First-principles data

When orthorhombic Sr2Au3Zn (Fmmm) is calculated with DFT (r2SCAN), the calculated E_gap with SO coupling is 0.00 eV.

We ran hybrid DFT (HSE06) on Hg2SnS (P21/m) and found that its calculated E_gap with SO coupling is 0.00 eV.

We ran r2SCAN+rVV10 on tetragonal RbTl2MnS4 (I-42m) and found that its calculated E_gap with SO coupling is 0.00 eV.

We ran DFT (r2SCAN) on LaPtAuIn (F-43m) and found that its calculated E_gap with SO coupling is 0.00 eV.

We ran r2SCAN+rVV10 on orthorhombic CeUPo4 (Imm2) and found that its calculated E_gap with SO coupling is 0.00 eV.

As measured, CePt4Ge12 (Im-3) has a band gap of 0 eV (filled skutterudite, a metal, no gap). When CePt4Ge12 (Im-3) is calculated with DFT (r2SCAN), the calculated E_gap with SO coupling is 0.00 eV.

We ran DFT (r2SCAN) on Pt9InAl2 (P4/mmm) and found that its calculated E_gap with SO coupling is 0.00 eV.

When orthorhombic Y3IrPdAl2Sn2 (Amm2) is calculated with DFT (r2SCAN), the calculated E_gap with SO coupling is 0.00 eV.

When cubic VIr3 (Pm-3m) is calculated with DFT (r2SCAN), the calculated E_gap with SO coupling is 0.00 eV.

We ran DFT (r2SCAN) on orthorhombic Ta2Fe7 (Fmmm) and found that its calculated E_gap with SO coupling is 0.00 eV.

We ran hybrid DFT (HSE06) on tetragonal Hf2InSb3 (P-4m2) and found that its calculated E_gap with SO coupling is 0.00 eV.

We ran r2SCAN+rVV10 on Fr4RbBr4 (I4/m) and found that its calculated E_gap with SO coupling is 0.00 eV.

When orthorhombic Pd6Ag2Au (Fmmm) is calculated with DFT (r2SCAN), the calculated E_gap with SO coupling is 0.00 eV.

When tetragonal In15SnBi4 (P4/mmm) is calculated with r2SCAN+rVV10, the calculated E_gap with SO coupling is 0.00 eV.

When tetragonal ScRhIrSn (I-4m2) is calculated with DFT (r2SCAN), the calculated E_gap with SO coupling is 0.00 eV.

When Li2SrCu2Sb2 (R-3m) is calculated with hybrid DFT (HSE06), the calculated E_gap with SO coupling is 0.00 eV.

When rhombohedral Co2NiIrGa4 (R-3m) is calculated with DFT (r2SCAN), the calculated E_gap with SO coupling is 0.00 eV.

We ran DFT (r2SCAN) on cubic HfTaMoRh (F-43m) and found that its calculated E_gap with SO coupling is 0.00 eV.

When rhombohedral Y2PtAl3 (R-3m) is calculated with DFT (r2SCAN), the calculated E_gap with SO coupling is 0.00 eV.

We ran DFT (r2SCAN) on orthorhombic Ti6TaBi (Amm2) and found that its calculated E_gap with SO coupling is 0.00 eV.

We ran DFT (r2SCAN) on Pd4CuSb (C2/m) and found that its calculated E_gap with SO coupling is 0.00 eV.

We ran DFT (r2SCAN) on tetragonal ThAu2Ge2 (I4/mmm) and found that its calculated E_gap with SO coupling is 0.00 eV.

We ran r2SCAN+rVV10 on orthorhombic Cs2CaInSb2 (Ibam) and found that its calculated E_gap with SO coupling is 0.00 eV.

When monoclinic KPt2Pb2 (C2/m) is calculated with DFT (r2SCAN), the calculated E_gap with SO coupling is 0.00 eV.

When EuAu2GaAl (P4/nmm) is calculated with DFT (r2SCAN), the calculated E_gap with SO coupling is 0.00 eV.

When trigonal HfNbGaC (P-3m1) is calculated with DFT (r2SCAN), the calculated E_gap with SO coupling is 0.00 eV.

We ran DFT (r2SCAN) on tetragonal KNaCmNbO5 (P4/nmm) and found that its calculated E_gap with SO coupling is 2.62 eV.

We ran hybrid DFT (HSE06) on triclinic Ca2C2I (P-1) and found that its calculated E_gap with SO coupling is 0.00 eV.

We ran DFT (r2SCAN) on monoclinic Ba12Ir2Au5 (C2/m) and found that its calculated E_gap with SO coupling is 0.00 eV.

When monoclinic Sc3Ti2TaN6 (C2/m) is calculated with hybrid DFT (HSE06), the calculated E_gap with SO coupling is 0.00 eV.

When SrPt2B (P6222) is calculated with DFT (r2SCAN), the calculated E_gap with SO coupling is 0.00 eV.

When trigonal La14Co3Au6 (P3m1) is calculated with DFT (r2SCAN), the calculated E_gap with SO coupling is 0.00 eV.